According to r²SCAN on HSE06 geometries, Cr replacing Hf in ordered Hf0.5Zr0.5O2 (Pc, No. 7) (polar orthorhombic phase, Hf and Zr in alternate (001) planes, charge +1, spin 1/2, about C1 symmetry, nucleus: Cr with 6 O at 1.61 to 2.13 Å, part of the defect and with the most spin) (remark: may be spin-contaminated) has a Voronoi spin population of the atom of 1.132 electrons.

At the PBEsol on HSE06 geometries level, the H–C complex (H_i–C_O) in ferroelectric orthorhombic HfO2 (charge 0, spin 1/2, on the O site with 3 Hf at a mean 2.10 Å, about C1 symmetry, nucleus: Hf with 6 O at 2.04 to 2.22 Å, 1 C at 2.29 Å and 1 H at 2.47 Å, 2.29 Å from the atom with the most spin) (remark: this charge is never the stable one; the electron may be partly the host's own) shows a Voronoi spin population of the atom of 0.066 electrons.

According to DD-PBE0 on HSE06 geometries, the Sr–Nb complex (Sr_Zr–Nb_Zr) in monoclinic ZrO2 (P2_1/c, No. 14) (charge 0, spin 1/2, about C1 symmetry, nucleus: Zr with 7 O at 2.04 to 2.32 Å, 3.91 Å from the atom with the most spin) (remark: this charge is never the stable one) has a Voronoi spin population of the atom of 0.006 electrons.

At the PBEsol on HSE06 geometries level, Cl on O's site next to Si on Al's site in alpha-Al2O3 (R-3c) (charge -1, spin 1/2, about C1 symmetry, nucleus: Si with 3 O at 1.84 to 2.03 Å, part of the defect and with the most spin) shows a Voronoi spin population of the atom of 0.520 electrons.

According to PBEsol on HSE06 geometries, the Ti–S complex (Ti_Si–S_C) in 4H-SiC (4H polytype, charge +1, spin 1/2, on the quasi-cubic site of C and the quasi-cubic site of Si, about Cs symmetry, nucleus: Si with 4 C at 1.84 to 1.94 Å, 2.7 Å from the atom with the most spin, mean of 2 alike) (remark: not fully relaxed) has a Voronoi spin population of the atom of 0.024 electrons.

At the PBEsol on HSE06 geometries level, Co replacing Ti in rutile (TiO2) (charge -1, spin 2, about D2h symmetry, nucleus: Co with 6 O at 1.97 to 2.01 Å, part of the defect and with the most spin) (remark: the ground state is unsure) shows a Voronoi spin population of the atom of 2.853 electrons.

According to DD-PBE0 on HSE06 geometries, the Zn–Ta complex (Zn_Sn–Ta_Sn) in rutile SnO2 (charge 0, spin 1/2, about Cs symmetry, nucleus: Sn with 6 O at 2.00 to 2.17 Å, 2.17 Å from the atom with the most spin) has a Voronoi spin population of the atom of -0.006 electrons.

At the HSE06 level, an In antisite on the P site in In1 P1 (charge -1, spin 1/2, about Cs symmetry, nucleus: In with 3 P at 2.54 to 2.56 Å and 1 In at 2.79 Å, 2.79 Å from the atom with the most spin) shows a Voronoi spin population of the atom of 0.238 electrons, a s-projected spin magnetization within the atom's PAW sphere of 0.045 electrons, a p-projected spin magnetization within the atom's PAW sphere of 0.187 electrons and a d contribution to the site's PAW-sphere spin magnetisation of 0.015 electrons.